First-principles data

orthorhombic Ti5FeO12 in #22, start: HSE06
functional: G0W0 from HSE06
band gap by G0W0 from HSE06: 2.24 eV
splitting of the conduction edge between the spins by G0W0 from HSE06: 0.00 eV
splitting of the valence edge between the spins by G0W0 from HSE06: 0.00 eV